Within r2SCAN meta-GGA, the Ho-Rh-In compound Ho4RhIn (space group F-43m) (remark: metallic, and in good metals electrons carry most of the heat) is found to have a B/G ratio of 1.96, a vl of 3.49 km/s, a transverse speed of sound of 1.92 km/s, a vm of 2.14 km/s, a Debye temperature of 216 K and a κL,min of 0.47 W/m·K.